Calculated properties

r2SCAN meta-GGA run on regular O atom near the a-HfO2/a-InGaZnO4 interface, 3.3 Å into the amorphous HfO2 from interface 2, total charge +1, reaction: O-H → H on another O, sought towards the channel's middle (remark: one path at one site in one model; the reactants have a lower arrangement; the products have a lower arrangement; not checked against measurements) finished: total-energy change from initial to final state = -0.09 eV